tetragonal Ge<sub>3</sub>SiS<sub>8</sub>(112) slab in P-4, #81 by r2SCAN+rVV10 => surface energy per unit area 0.67 J/m²
orthorhombic CsBiSb in Fmmm, #69 by HSE06 hybrid DFT => computed direct gap E<sub>g</sub>^dir 1.24 eV, computed band gap including spin-orbit coupling 0.98 eV